First-principles data

With hybrid DFT (HSE06), we obtain for Hf_Ni at the NiSi(100)/Si(111) interface (1.3×10¹⁴ cm⁻²) (remark: another sort of site lies lower; an idealized interface; the same calculation in r2SCAN failed its lab check) an n-SBH shift relative to the undoped interface of 0.08 eV.